When Ge diffusion in bulk fcc Ir is calculated with RPBE (remark: the same calculation in r2SCAN missed its lab check), the activation energy including any defect formation is 3.30 eV. When GB diffusion of Ar in the Σ5 (210)[001] symmetric tilt GB of fcc Rh is calculated with DFT (PBEsol) (remark: the same calculation in r2SCAN missed its lab check), the activation energy including any defect formation (along [001]) is 2.32 eV and the activation energy including any defect formation (along [1-20]) is 2.68 eV. We ran r2SCAN meta-GGA on H diffusion along the Σ19 (116)[1-10] symmetric tilt grain boundary in bcc Mo (remark: this method missed its lab check) and found that its activation energy including any defect formation (along [1-10]) is 0.18 eV, its activation energy including any defect formation (along [33-1]) is 1.18 eV, its activation energy in the easiest direction minus the bulk's is 0.00 eV and its activation energy in the easiest direction minus the bulk's, plus the segregation energy is -0.97 eV. When migration of Mg along a Σ3 [1-10](111) symmetric tilt grain boundary in fcc-Cu is calculated with RPBE (remark: the same calculation in r2SCAN missed its lab check), the activation energy including any defect formation (along [1-10]) is 1.51 eV, the activation energy including any defect formation (along [11-2]) is 1.51 eV, the activation energy in the easiest direction minus the bulk's is -0.04 eV and the activation energy in the easiest direction minus the bulk's, plus the segregation energy is -0.04 eV. When silicon diffusing along a symmetric Σ3 (112)[1-10] tilt grain boundary in BCC tungsten is calculated with r2SCAN meta-GGA (remark: this method missed its lab check), the activation energy including any defect formation (along [1-10]) is 4.90 eV, the activation energy including any defect formation (along [11-1]) is 4.81 eV, the activation energy in the easiest direction minus the bulk's is -0.44 eV and the activation energy in the easiest direction minus the bulk's, plus the segregation energy is -0.86 eV. We ran RPBE on Re diffusion along the Rh(111)/Ti-terminated TiN(111) coincidence interface (domain-matched at 16:13 surface unit cells, 13.9° twist, TiN carrying strains of -0.4% and -0.4%) (remark: the same calculation in r2SCAN missed its lab check; an idealized interface; metastable, as the host can rebuild around the defect; not relaxed in its magnetic state) and found that its activation energy including any defect formation (along [-101]) is 3.84 eV, its activation energy including any defect formation (along [1-21]) is 3.84 eV, its activation energy in the easiest direction minus the bulk's is -0.36 eV and its activation energy in the easiest direction minus the bulk's, plus the segregation energy is -0.16 eV.